## Ta6AlSi (space group Pm-3)
r²SCAN results
near-Fermi-level density of states (DOS, window half-width ≈ 0.2 eV): 1.200 states/eV per atom